DFT results

| Compound | Space group | Functional | Result |
|---|---|---|---|
| SrIr4P3 | P4/mmm | r2SCAN | electron occupation of the 5d subshell per iridium atom 7.9; occupied Ir 5d band center relative to the Fermi level -3.78 eV; electron occupation of the 3p subshell per phosphorus atom 3.6; occupied P 3p band center relative to the Fermi level -5.63 eV |
| Co₁₂Sc₂As₇ | P6̄ | r2SCAN | electron occupation of the 4p subshell per arsenic atom 3.8; occupied As 4p band center relative to the Fermi level -5.24 eV |
| InSc | Cmcm | r2SCAN | electron occupation of the 3d subshell per scandium atom 1.8; occupied Sc 3d band center relative to the Fermi level -1.14 eV; electron occupation of the 5s subshell per indium atom 1.1; occupied In 5s band center relative to the Fermi level -5.81 eV; electron occupation of the 5p subshell per indium atom 2.5; occupied In 5p band center relative to the Fermi level -2.50 eV |
| In₃PtIrY₃ | P6̄ | r2SCAN | electron occupation of the 4d subshell per yttrium atom 2.1; occupied Y 4d band center relative to the Fermi level -2.52 eV; electron occupation of the 5d subshell per iridium atom 8.1; occupied Ir 5d band center relative to the Fermi level -2.37 eV; electron occupation of the 5d subshell per platinum atom 9.0; occupied Pt 5d band center relative to the Fermi level -3.32 eV |
| SnIn₂Ni₉ | P4/mmm | r2SCAN | electron occupation of the 3d subshell per nickel atom 8.9; occupied Ni 3d band center relative to the Fermi level -1.77 eV; electron occupation of the 5s subshell per indium atom 1.3; occupied In 5s band center relative to the Fermi level -6.64 eV; electron occupation of the 5p subshell per indium atom 2.5; occupied In 5p band center relative to the Fermi level -4.06 eV |
| AgRbCsCl₃ | P2₁/m | r²SCAN+rVV10 | electron occupation of the 5p subshell per cesium atom 6.0; barycentre of the filled part of the Cs 5p band referenced to the valence band edge Ev -6.38 eV; electron occupation of the 4p subshell per rubidium atom 6.0; barycentre of the filled part of the Rb 4p band referenced to the valence band edge Ev -8.63 eV; electron occupation of the 4d subshell per silver atom 9.9; barycentre of the filled part of the Ag 4d band referenced to the valence band edge Ev -1.78 eV |
| Ca₃Ge | Cmcm | r2SCAN | electron occupation of the 4s subshell per germanium atom 1.8; occupied Ge 4s band center relative to the Fermi level -7.92 eV; electron occupation of the 4p subshell per germanium atom 4.5; occupied Ge 4p band center relative to the Fermi level -1.60 eV |
| SiO₂ | C2/c | r2SCAN | electron occupation of the 3p subshell per silicon atom 0.9; barycentre of the filled part of the Si 3p band referenced to the valence band edge Ev -4.64 eV; electron occupation of the 2p subshell per oxygen atom 5.2; barycentre of the filled part of the O 2p band referenced to the valence band edge Ev -2.76 eV |
| Fr₄ICl₃ | Cmmm | r²SCAN+rVV10 | electron occupation of the 5p subshell per iodine atom 5.7; barycentre of the filled part of the I 5p band referenced to the valence band edge Ev -0.20 eV; electron occupation of the 3p subshell per chlorine atom 5.8; barycentre of the filled part of the Cl 3p band referenced to the valence band edge Ev -0.90 eV |
| Mg₁₅Sc₂La₂ | R3̄m | r2SCAN | electron occupation of the 5d subshell per lanthanum atom 2.9; occupied La 5d band center relative to the Fermi level -1.17 eV; electron occupation of the 4f subshell per lanthanum atom 0.1; occupied La 4f band center relative to the Fermi level -0.73 eV; electron occupation of the 3d subshell per scandium atom 2.0; occupied Sc 3d band center relative to the Fermi level -0.93 eV |
| Al₂La₆CO | Fm3̄m | r2SCAN | electron occupation of the 5d subshell per lanthanum atom 2.0; occupied La 5d band center relative to the Fermi level -1.63 eV; electron occupation of the 4f subshell per lanthanum atom 0.2; occupied La 4f band center relative to the Fermi level -1.78 eV; electron occupation of the 3p subshell per aluminum atom 2.3; occupied Al 3p band center relative to the Fermi level -1.03 eV |
| Ga₆ZnAg | C2/m | r2SCAN | electron occupation of the 4d subshell per silver atom 9.7; occupied Ag 4d band center relative to the Fermi level -5.58 eV; electron occupation of the 3d subshell per zinc atom 9.9; occupied Zn 3d band center relative to the Fermi level -7.87 eV; electron occupation of the 4s subshell per gallium atom 1.3; occupied Ga 4s band center relative to the Fermi level -5.87 eV |
| InLaSe₂ | Amm2 | r²SCAN+rVV10 | electron occupation of the 4p subshell per selenium atom 4.5; barycentre of the filled part of the Se 4p band referenced to the valence band edge Ev -3.66 eV |
| Ag3ReCl2F6 | C2/m | r2SCAN | electron occupation of the 2p subshell per fluorine atom 5.5; barycentre of the filled part of the F 2p band referenced to the valence band edge Ev -5.50 eV |
| Y₂Te₅O₁₃ | P1̄ | r²SCAN+rVV10 | electron occupation of the 4d subshell per yttrium atom 1.1; barycentre of the filled part of the Y 4d band referenced to the valence band edge Ev -3.27 eV; electron occupation of the 5s subshell per tellurium atom 1.4; barycentre of the filled part of the Te 5s band referenced to the valence band edge Ev -8.02 eV; electron occupation of the 5p subshell per tellurium atom 1.9; barycentre of the filled part of the Te 5p band referenced to the valence band edge Ev -4.24 eV |
| Sc₄Sb₂AsTe | P2/m | r2SCAN | electron occupation of the 4s subshell per arsenic atom 1.6; occupied As 4s band center relative to the Fermi level -11.32 eV; electron occupation of the 4p subshell per arsenic atom 4.2; occupied As 4p band center relative to the Fermi level -3.17 eV; electron occupation of the 5s subshell per tellurium atom 1.7; occupied Te 5s band center relative to the Fermi level -12.76 eV |
| Ga₂Au₂ScCa | P3̄m1 | r2SCAN | electron occupation of the 3d subshell per scandium atom 1.9; occupied Sc 3d band center relative to the Fermi level -2.26 eV; electron occupation of the 5d subshell per gold atom 9.6; occupied Au 5d band center relative to the Fermi level -5.14 eV; electron occupation of the 4s subshell per gallium atom 1.4; occupied Ga 4s band center relative to the Fermi level -6.52 eV |
| V₄Ba₃O₁₃ | C2/c | r2SCAN | electron occupation of the 5p subshell per barium atom 5.9; barycentre of the filled part of the Ba 5p band referenced to the valence band edge Ev -9.89 eV; electron occupation of the 3d subshell per vanadium atom 3.0; barycentre of the filled part of the V 3d band referenced to the valence band edge Ev -2.88 eV; electron occupation of the 2p subshell per oxygen atom 4.9; barycentre of the filled part of the O 2p band referenced to the valence band edge Ev -1.84 eV |
| Hg₂Zn₂O₂(SeO₄)₂·H₂O | Pbcm | r2SCAN | electron occupation of the 5d subshell per mercury atom 9.8; barycentre of the filled part of the Hg 5d band referenced to the valence band edge Ev -4.74 eV; electron occupation of the 3d subshell per zinc atom 9.9; barycentre of the filled part of the Zn 3d band referenced to the valence band edge Ev -3.91 eV; electron occupation of the 1s subshell per hydrogen atom 0.4; barycentre of the filled part of the H 1s band referenced to the valence band edge Ev -7.06 eV |
| VRh8Ga2 | C2/m | r2SCAN | electron occupation of the 3d subshell per vanadium atom 3.7; occupied V 3d band center relative to the Fermi level -2.40 eV; electron occupation of the 4d subshell per rhodium atom 8.2; occupied Rh 4d band center relative to the Fermi level -2.93 eV; electron occupation of the 4s subshell per gallium atom 1.1; occupied Ga 4s band center relative to the Fermi level -7.40 eV |
| MgPdAs | P4/nmm | r2SCAN | electron occupation of the 4d subshell per palladium atom 9.4; occupied Pd 4d band center relative to the Fermi level -3.30 eV; electron occupation of the 4s subshell per arsenic atom 1.7; occupied As 4s band center relative to the Fermi level -11.44 eV; electron occupation of the 4p subshell per arsenic atom 4.2; occupied As 4p band center relative to the Fermi level -3.52 eV |
| Bi₂NiCoZr₄ | Pm | r2SCAN | electron occupation of the 6s subshell per bismuth atom 1.6; occupied Bi 6s band center relative to the Fermi level -11.80 eV; electron occupation of the 6p subshell per bismuth atom 3.7; occupied Bi 6p band center relative to the Fermi level -3.48 eV |
| Zr₂PdAgF₁₁ | C2/m | r2SCAN | electron occupation of the 2p subshell per fluorine atom 5.6; barycentre of the filled part of the F 2p band referenced to the valence band edge Ev -4.66 eV |
| GaCrMoC | P6₃mc | r2SCAN | electron occupation of the 4p subshell per gallium atom 2.1; occupied Ga 4p band center relative to the Fermi level -3.39 eV; electron occupation of the 2p subshell per carbon atom 3.2; occupied C 2p band center relative to the Fermi level -4.92 eV |
| Rb2ZnTe2 | Ibam | r²SCAN+rVV10 | electron occupation of the 4p subshell per rubidium atom 6.0; barycentre of the filled part of the Rb 4p band referenced to the valence band edge Ev -10.95 eV; electron occupation of the 3d subshell per zinc atom 10; barycentre of the filled part of the Zn 3d band referenced to the valence band edge Ev -6.33 eV; electron occupation of the 5s subshell per tellurium atom 1.9; barycentre of the filled part of the Te 5s band referenced to the valence band edge Ev -9.84 eV |
| Ti₂La₂O₅Se₂ | C2/m | r2SCAN | electron occupation of the 2p subshell per oxygen atom 4.8; barycentre of the filled part of the O 2p band referenced to the valence band edge Ev -4.10 eV; electron occupation of the 4p subshell per selenium atom 4.5; barycentre of the filled part of the Se 4p band referenced to the valence band edge Ev -1.55 eV |
| NaUO₅P | C2/c | r²SCAN+U | electron occupation of the 2p subshell per oxygen atom 4.9; barycentre of the filled part of the O 2p band referenced to the valence band edge Ev -4.66 eV |
| Ra2Ag5AmS6 | C2/m | r2SCAN | electron occupation of the 4d subshell per silver atom 9.8; occupied Ag 4d band center relative to the Fermi level -3.82 eV; electron occupation of the 6d subshell per americium atom 2.1; electron occupation of the 5f subshell per americium atom 6.4; occupied Am 5f band center relative to the Fermi level -1.07 eV; electron occupation of the 3p subshell per sulfur atom 5.0 |
| Rb2UOs3O12 | C2 | r2SCAN | electron occupation of the 4p subshell per rubidium atom 6.0; occupied Rb 4p band center relative to the Fermi level -10.71 eV; electron occupation of the 6d subshell per uranium atom 1.7; occupied U 6d band center relative to the Fermi level -4.81 eV; electron occupation of the 5f subshell per uranium atom 2.5; occupied U 5f band center relative to the Fermi level -3.05 eV |
| Fe₄Hf₃Ge₂Si₂ | Immm | r2SCAN | electron occupation of the 4p subshell per germanium atom 3.1; occupied Ge 4p band center relative to the Fermi level -3.67 eV; electron occupation of the 3p subshell per silicon atom 3.2; occupied Si 3p band center relative to the Fermi level -3.99 eV |
| Pu₃CsO₉ | P1̄ | r²SCAN+U | electron occupation of the 5p subshell per cesium atom 5.9; barycentre of the filled part of the Cs 5p band referenced to the valence band edge Ev -7.35 eV; electron occupation of the 6d subshell per plutonium atom 1.5; barycentre of the filled part of the Pu 6d band referenced to the valence band edge Ev -3.89 eV; electron occupation of the 5f subshell per plutonium atom 4.8; barycentre of the filled part of the Pu 5f band referenced to the valence band edge Ev -2.01 eV |
| SnPtLu | P6̄2m | r2SCAN | electron occupation of the 5s subshell per tin atom 1.3; occupied Sn 5s band center relative to the Fermi level -8.17 eV; electron occupation of the 5p subshell per tin atom 2.9; occupied Sn 5p band center relative to the Fermi level -3.43 eV |